{"compound": "adsorbate-free Cu(111)", "system": "Bi atom (bonded to 3 Cu of the surface) of reacted BiCl3 (split into Bi (on Cu) and 3 × Cl (on Cu)), surface concentration Γ = 1.14 nm⁻²", "method": "RPBE ΔSCF on r2SCAN+rVV10 geometries", "remark": "not checked against measurements; other products may be lower", "XPS chemical shift of Bi 4f7/2 vs. Bi bonded to 3 Cl in BiCl3(g) (adsorbate-free surface work function added) [eV]": -5.52}